{"formula": "Sr₂Ni₂SnSi₃", "sg": "Cm, monoclinic", "case": "+0.75% uniaxial strain along [100]", "xc": "r²SCAN", "maximum first-shell Sr–neighbour separation r_max [Å]": 3.652, "mean transverse strain ε_trans [%]": -0.167}
{"formula": "Sr3Al2Ge2", "sg": "Immm", "xc": "r²SCAN", "maximum first-shell Sr–neighbour separation r_max [Å]": 3.635}
{"formula": "Sr2Mo2CP2", "sg": "C2/m", "case": "+2% biaxial strain in the (100) plane", "xc": "r²SCAN", "maximum first-shell Sr–neighbour separation r_max [Å]": 2.871, "strain perpendicular to the (100) plane [%]": -1.619}
{"formula": "Lu₂Cu₂SrPbS₆", "sg": "Amm2, orthorhombic", "xc": "HSE06", "maximum first-shell Sr–neighbour separation r_max [Å]": 3.085}
{"formula": "SrCaIrPtSn₄", "sg": "Amm2, orthorhombic", "case": "+1% biaxial strain in the (001) plane", "xc": "r²SCAN", "maximum first-shell Sr–neighbour separation r_max [Å]": 3.625, "strain perpendicular to the (001) plane [%]": -0.907}
{"formula": "SrPb₅Te₆", "sg": "C2/m, monoclinic", "case": "+1.5% biaxial strain in the (001) plane", "xc": "HSE06", "maximum first-shell Sr–neighbour separation r_max [Å]": 3.333, "strain perpendicular to the (001) plane [%]": -1.586}
{"formula": "SrPd₅Ga₂", "sg": "Immm, orthorhombic", "case": "-1.2% biaxial strain in the (100) plane", "xc": "r²SCAN", "maximum first-shell Sr–neighbour separation r_max [Å]": 4.041, "strain perpendicular to the (100) plane [%]": 1.367}
{"formula": "SrAg₂SnS₃Se", "sg": "P1, triclinic", "case": "+0.75% uniaxial strain along [010]", "xc": "HSE06", "maximum first-shell Sr–neighbour separation r_max [Å]": 3.506, "mean transverse strain ε_trans [%]": -0.236}
{"formula": "Sr₂Ta₂O₇", "sg": "Cmc2₁, orthorhombic", "xc": "r²SCAN", "maximum first-shell Sr–neighbour separation r_max [Å]": 2.892}
{"formula": "SrMoW5S8", "sg": "P1", "case": "at 5 GPa", "xc": "r²SCAN", "maximum first-shell Sr–neighbour separation r_max [Å]": 3.061, "volume strain ε_V [%]": -6.244}
{"formula": "SrCaIrAuIn4", "sg": "P1", "case": "+2% biaxial strain in the (001) plane", "xc": "r²SCAN", "maximum first-shell Sr–neighbour separation r_max [Å]": 3.695, "strain perpendicular to the (001) plane [%]": -2.024}
{"formula": "SrAuIn", "sg": "Pnma, orthorhombic", "case": "+1.5% biaxial strain in the (001) plane", "xc": "r²SCAN", "maximum first-shell Sr–neighbour separation r_max [Å]": 4.058, "strain perpendicular to the (001) plane [%]": -1.938}
{"formula": "Ba₅SrTi₄O₁₄", "sg": "Amm2, orthorhombic", "case": "+0.5% uniaxial strain along [001]", "xc": "r²SCAN", "maximum first-shell Sr–neighbour separation r_max [Å]": 2.827, "mean transverse strain ε_trans [%]": -0.110}
{"formula": "Sr₂RuCuZn₆", "sg": "C2/m, monoclinic", "case": "+2% biaxial strain in the (001) plane", "xc": "r²SCAN", "maximum first-shell Sr–neighbour separation r_max [Å]": 4.303, "strain perpendicular to the (001) plane [%]": -2.380}